At the r²SCAN level, NaCaNd3GeS4 (Cm) shows a shear modulus of 40 GPa and a Young's modulus of 99 GPa.
According to r²SCAN, CaThC3 (Cmcm) has a shear modulus of 49 GPa and a Young's modulus of 124 GPa.
At the r²SCAN level, Nb15O37 (C2/m) shows a shear modulus of 66 GPa and a Young's modulus of 175 GPa.
At the r²SCAN level, HfTiN (Pmn2_1) shows a shear modulus of 115 GPa and a Young's modulus of 290 GPa.
According to r2SCAN+U, LiCrSiO4 (Cmcm) has a shear modulus of 97 GPa and a Young's modulus of 244 GPa.
At the r²SCAN level, Mn2B (P-1) shows a shear modulus of 109 GPa and a Young's modulus of 250 GPa.
According to r²SCAN, Zr6B4AsN3 (P-6m2) has a shear modulus of 141 GPa and a Young's modulus of 349 GPa.
At the r2SCAN+U+rVV10 level, CuV2O6 (Pbcn) shows a shear modulus of 33 GPa and a Young's modulus of 92 GPa.
According to r²SCAN, LiHgSi3B3O12 (P-1) has a shear modulus of 53 GPa and a Young's modulus of 133 GPa.
At the r2SCAN+rVV10 level, Ag4PbMg13In2Te20 (I-4) shows a shear modulus of 13 GPa.
At the r2SCAN+rVV10 level, GeS (I4/m) shows a shear modulus of 20 GPa and a Young's modulus of 48 GPa.
According to r²SCAN, CrO2 (Pa-3) has a shear modulus of 136 GPa and a Young's modulus of 349 GPa.
According to r²SCAN, CuSi2N3 (Cmc21) has a shear modulus of 103 GPa and a Young's modulus of 247 GPa.
According to r2SCAN+U, FeTi5Sn2O16 (Pmmm) has a shear modulus of 94 GPa and a Young's modulus of 247 GPa.
At the r2SCAN+U level, BiFe(BO3)2 (R-3) shows a shear modulus of 68 GPa and a Young's modulus of 178 GPa.
According to r²SCAN, WMo2C3 (R32) has a shear modulus of 269 GPa and a Young's modulus of 652 GPa.